Q: What does MACE-MPA-0 (machine-learned potential) give for a neutral W antisite on the Si site (WSi) (next to 3 Mo, 5 Si and 2 W) in orthorhombic MoSi6W2 in C222 (36-atom cell, μ_i = μ_i(pure element))?
A: The defect formation energy is 2.34 eV.

Q: What does PET-OMat-S+D3(BJ) (machine-learned potential) give for a neutral Se-on-Te antisite (site 6 of 8) in Bi5SbSeTe8 in P1 (30-atom cell, from the pure elements)?
A: The defect formation energy is -0.19 eV.

Task: estimate the PBE+D3 result for a neutral Br vacancy (VBr) in rock-salt AgBr (Ag-rich environment, 32 atoms per supercell).
Answer: defect formation energy 0.94 eV

Q: What does PBE give for a neutral W vacancy (VW) (next to 4 C and 1 N) in tetragonal CCr2NW2 in P4mm (24-atom cell, μ_i = μ_i(pure element))?
A: The defect formation energy is 2.04 eV.

Task: estimate the MACE-MPA-0 (machine-learned potential) result for a neutral Ga antisite on the As site (GaAs) (site 2 of 2) in monoclinic ordered Al1.5Ga1.5As2Bi in Cm (48-atom cell, μ_i = μ_i(pure element)).
Answer: defect formation energy 1.15 eV

Q: What does PBE give for a neutral F vacancy (VF) in tetragonal ClCsFRb in P4mm (32-atom cell, μ_i = μ_i(pure element))?
A: The defect formation energy is 5.58 eV.

Task: estimate the MACE-MPA-0 (machine-learned potential) result for a neutral Sn antisite on the Ge site (SnGe) in rhombohedral ordered ZnSn0.5Ge0.5O3 in R3 (40-atom cell, μ_i = μ_i(pure element)).
Answer: defect formation energy 0.07 eV

Q: What does r²SCAN+rVV10 give for a neutral Na vacancy (VNa) (site 4 of 7) in triclinic Al3Na7O8 in P-1 (36-atom cell, μ_i = μ_i(pure element)) (remark: doubtful: it includes the strain energy of another functional's geometry)?
A: The defect formation energy is 4.07 eV.

Task: estimate the PBE result for a neutral Sr vacancy (VSr) in tetragonal MoNiO6Sr2 in I4/m (40-atom cell, μ_i = μ_i(pure element)) (remark: doubtful: it includes the strain energy of another functional's geometry).
Answer: defect formation energy 6.73 eV

Q: What does LAK give for a neutral Mg vacancy (VMg) in beta-NaFeO2-type MgN2Si (32-atom cell, μ_i = μ_i(pure element)) (remark: doubtful: it includes the strain energy of another functional's geometry)?
A: The defect formation energy is 6.28 eV.

Q: What does PBE give for a neutral In vacancy (VIn) (site 1 of 3) in trigonal ordered In0.5Al0.5N in P3m1 (36-atom cell, μ_i = μ_i(pure element))?
A: The defect formation energy is 5.77 eV.

Task: estimate the WC result for a neutral In vacancy (VIn) in CuPt-type In0.5Ga0.5As (28-atom cell, μ_i = μ_i(pure element)) (remark: doubtful: it includes the strain energy of another functional's geometry).
Answer: defect formation energy 2.98 eV

Task: estimate the PBE result for neutral interstitial C (C_i) in bct C in I4/mmm (32-atom cell, μ_i = μ_i(pure element)) (remark: doubtful: it includes the strain energy of another functional's geometry).
Answer: defect formation energy 10.44 eV

Q: What does PBE give for a neutral W vacancy in WTi3Si4 in Pmm2 (32-atom cell, from the pure elements)?
A: The defect formation energy is 1.70 eV.

Q: What does LDA give for the neutral O interstitial (O_i) in rhombohedral ordered MgS0.5Se0.5 in R3m (32-atom cell, μ_i = μ_i(pure element)) (remark: doubtful: it includes the strain energy of another functional's geometry)?
A: The defect formation energy is -1.31 eV.

Q: What does r2SCAN give for a neutral O vacancy (VO) in a sheet of MgO3Ti (30-atom cell, μ_i = μ_i(pure element)) (remark: doubtful)?
A: The defect formation energy is 6.23 eV.

Task: estimate the PET-OMAD-S (machine-learned potential) result for a neutral Zn vacancy (VZn) (site 3 of 3) in hexagonal CdZn5 in P-6m2 (Cd-rich environment, 24 atoms per supercell).
Answer: defect formation energy 0.38 eV

Q: What does MACE-MPA-0+D3(BJ) (machine-learned potential) give for a neutral Al antisite on the As site (AlAs) (next to 4 Ga) in trigonal AlAs3Ga2 in P3m1 (24-atom cell, μ_i = μ_i(pure element))?
A: The defect formation energy is 1.79 eV.

Task: estimate the PBE+D4 result for a neutral Hg antisite on the Te site (HgTe) (next to 3 Hg and 1 Zn) in trigonal ordered Hg0.5Zn0.5Te in P3m1 (36-atom cell, μ_i = μ_i(pure element)) (remark: doubtful: it includes the strain energy of another functional's geometry).
Answer: defect formation energy 1.42 eV

Q: What does PBE give for a neutral Zr vacancy (VZr) in hexagonal NZr in P6_3/mmc (Zr-rich environment, 36 atoms per supercell)?
A: The defect formation energy is 4.05 eV.

Q: What does optB88-vdW give for a neutral Hf vacancy (VHf) (next to 3 C and 3 N) in trigonal CHf2N2Zr in P3m1 (24-atom cell, μ_i = μ_i(pure element)) (remark: doubtful: it includes the strain energy of another functional's geometry)?
A: The defect formation energy is 4.81 eV.

Task: estimate the r²SCAN+rVV10 result for neutral interstitial Mo (Mo_i) in orthorhombic ordered Mo0.75W0.25S2 in Imm2 (24-atom cell, μ_i = μ_i(pure element)) (remark: doubtful: it includes the strain energy of another functional's geometry).
Answer: defect formation energy 2.44 eV

Q: What does MACE-MPA-0 (machine-learned potential) give for a neutral O vacancy (VO) in cubic Ba2NaO6Os in Fm-3m (30-atom cell, μ_i = μ_i(pure element))?
A: The defect formation energy is 2.92 eV.

Q: What does PBEsol give for a neutral O vacancy (VO) in orthorhombic Ge2N2O in Cmc2_1 (30-atom cell, μ_i = μ_i(pure element)) (remark: doubtful)?
A: The defect formation energy is 3.19 eV.

Task: estimate the revPBE result for a neutral S vacancy (VS) in a sheet of NbS2 (Nb-rich environment, 36 atoms per supercell) (remark: doubtful: it includes the strain energy of another functional's geometry).
Answer: defect formation energy 0.10 eV

Task: estimate the rSCAN result for a neutral As antisite on the Na site (AsNa) in tetragonal AsNaZn in P4/nmm (24-atom cell, μ_i = μ_i(pure element)) (remark: doubtful: it includes the strain energy of another functional's geometry).
Answer: defect formation energy 2.59 eV

Task: estimate the r2SCAN result for a neutral Si interstitial in SnSi2 in P3m1 (24-atom cell, Sn-rich) (remark: doubtful: it includes the strain energy of another functional's geometry).
Answer: defect formation energy 2.83 eV

Q: What does MACE-MPA-0+D3(BJ) (machine-learned potential) give for the neutral O interstitial (O_i) in 4H-CSi (biaxially strained by -0.75% in the (0001) plane, supercell of 32 atoms, carbon-rich)?
A: The defect formation energy is 2.13 eV.

Q: What does r2SCAN give for a neutral Os vacancy (VOs) in pyrite-type OsSe2 (Os-rich environment, 24 atoms per supercell)?
A: The defect formation energy is 1.90 eV.

Q: What does PBEsol give for the neutral H interstitial (H_i) in zinc-blende GaP (Ga-rich environment, 32 atoms per supercell)?
A: The defect formation energy is 1.94 eV.

Q: What does LAK give for a neutral Ge antisite on the Sn site (GeSn) (site 3 of 3) in trigonal Ge4Si5Sn3 in P3m1 (36-atom cell, μ_i = μ_i(pure element))?
A: The defect formation energy is -0.36 eV.

Task: estimate the PET-OMat-S (machine-learned potential) result for a neutral Mo-on-As antisite in MoGaAs in Fmm2 (under +0.8% of biaxial strain in the (110) plane, 27-atom cell, from the pure elements).
Answer: defect formation energy 1.73 eV